We ran DFT (LDA) on monoclinic Pt₇NiGe₂Si₆ (Pm, monoclinic) (+1.6% uniaxial strain along [100]) and found that its a-axis length is 8.230 Å, its lattice parameter b is 3.552 Å, its cell length c is 8.107 Å, its mass per unit volume is 12.20 g cm⁻³, its nearest-neighbor distance averaged over all atoms is 2.395 Å and its shortest Ni–X distance (X in the first shell) is 2.343 Å.